Calculated properties

Crystal  Symmetry  System  Functional  Lattice constant a [Å]  Lattice constant b [Å]  Lattice constant c [Å]  Mean distance from the doped site to its 4 nearest neighbours [Å]  Change in volume per atom [%]
triclinic Sn2GeSi2  P1, triclinic  Sb on the Sn site (SbSn) (site 2 of 4), 1 in every 12 substituted  r2SCAN  4.194  5.967  11.06  2.748  0.644